First-principles data

Ta5Pt (Cmmm) by rev-vdW-DF2 -> electronic DOS in a window of about ±0.2 eV centered on the Fermi energy 0.762 states/eV per atom
MnPbSc (P6₃/mmc) by PBEsol -> electronic DOS in a window of about ±0.2 eV centered on the Fermi energy 0.834 states/eV per atom, DOS spin polarization near EF -53.88 %, largest on-site spin moment 3.159 Bohr magnetons